compound  case  method  remark  relative activation energy for vacancy hopping vs Ta (barrier difference less binding) [eV]
Pd_Ta substitutional defect in amorphous Ni₅₀Ta₅₀  mean over sites  r2SCAN  this method missed its lab check; a learned potential made the glass; only 2 sites gave a value; sites were chosen for an easy hop of the host's atom  0.41
Bi_Ta substitutional defect in amorphous Ni₅₀Ta₅₀  mean over sites  RPBE on r2SCAN geometries  the same calculation in r2SCAN missed its lab check; a learned potential made the glass; some hops end in hardly any well; only 2 sites gave a value; sites were chosen for an easy hop of the host's atom  -1.07